crystal	space group	case	functional	remark	result
AlNiIrY2	Imm2	neutral vacant Ni site, 30-atom cell, from the pure elements	HSE06 hybrid DFT	doubtful: it includes the strain energy of another functional's geometry	formation energy E_f 1.71 eV
SnIn2Mg3O8	Cm	neutral vacant Mg site (site 1 of 3), 28-atom cell, from the pure elements	AM05	doubtful: it includes the strain energy of another functional's geometry	formation energy E_f 8.77 eV
AlZnSbTe	R3m	(11-20) slab, 8.7 Å film	DFT (PBEsol)	-	theoretical lowest direct bandgap 1.570 eV
HgAs2	P-3m1	-	DFT (PBEsol)	-	min. optical phonon freq. at Γ (imag. as negative) 61.76 cm-1